First-principles data

compound  space group  theory  remark  average electron effective mass [m_0]
Al<sub>2</sub>B<sub>4</sub>N<sub>5</sub>P  R3, No. 146  r²SCAN+D3(BJ)  -  0.78
ordered InSe<sub>0.625</sub>S<sub>0.375</sub>  Cm, No. 8  r²SCAN+D3(BJ)  -  0.14
ordered BTe0.5Se0.5S  P-1  DFT (LDA)  doubtful  1.04
Mg<sub>2</sub>Hg<sub>2</sub>SeTe<sub>3</sub>  Pm, No. 6  vdW-DF3-opt2  -  0.07